Simulation summary

Compound, Symmetry, System, Functional, Remark, Result
Mg2YNi, -, "(001) film, about 12 Å thick (on the ordered crystal's own axes), with Zn for the outermost Mg", hybrid DFT (HSE06), -, work function 3.94 eV
D022 NbPd3, -, "point defect Ca_Nb, sublattice concentration 1/9", DFT (r2SCAN), -, density of states within about 0.4 eV of the Fermi level 0.452 states/eV per atom
Sb2SnTe5, P1, -, rev-vdW-DF2, -, volume 37.3 Å³/atom
Sr2Au4AgZn3, C222, "Ni substituting for Zn (5-fold site), 1 in 9", DFT (PBEsol), -, substitution energy 0.71 eV
Zr3CAs, Cmcm, "(110) surface, 6.6 Å film", hybrid DFT (HSE06), -, density of states within about 0.2 eV of the Fermi level 0.463 states/eV per atom
NiSe (nickel selenide), P42/mnm, "(101) face, t_film = 9.3 Å", DFT (LDA), -, work function 5.34 eV
Mg4Au3Cu, R-3m, -, DFT (PBEsol), -, density of states within about 0.4 eV of the Fermi level 0.286 states/eV per atom
RhNi3Al4 (110) surface, P4/mmm, t_film = 8.2 Å, hybrid DFT (HSE06), doubtful: it includes the strain energy of another functional's geometry, surface energy 1.81 J/m2
In2SnO5, Cmcm, "point defect Ga_In, sublattice concentration 1/8", SOGGA11, doubtful: it includes the strain energy of another functional's geometry, substitution energy -0.16 eV
Ca3GaO, Pm-3m, -, DFT (r2SCAN), -, density of states within about 0.4 eV of the Fermi level 0.517 states/eV per atom
Y3Sc2InN6, Pmm2, -, SCAN, -, hole mass (harmonic mean over directions) 0.432 m_e
BaPtSn3, I4mm, "Ga substituting for Sn (8-fold site), 1 in 15", DFT (r2SCAN), -, density of states within about 0.4 eV of the Fermi level 0.339 states/eV per atom
Mg2Cd3Se2Te3, Imm2, "neutral Te vacancy (next to 2 Cd and 2 Mg), 30-atom cell, from the pure elements", hybrid DFT (HSE06), doubtful: it includes the strain energy of another functional's geometry, formation energy 3.11 eV
W2Ga2Al7, -, "(010)-oriented film, slab thickness of about 12 Å, indexed in the ordered cell, Ga atoms nearest the surface replaced with Pb", hybrid DFT (HSE06), -, work function 3.89 eV
HgSnS, P-1, "neutral point defect S_i, 36-atom simulation cell, with respect to the elemental phases", DFT (PBEsol), doubtful, formation energy -0.11 eV
Rb2CdZn2O4, C2/m, "neutral point defect O_i, 36-atom simulation cell", hybrid DFT (HSE06), -, theoretical widest gap near the Fermi level 2.733 eV; theoretical gap between filled and empty levels 2.733 eV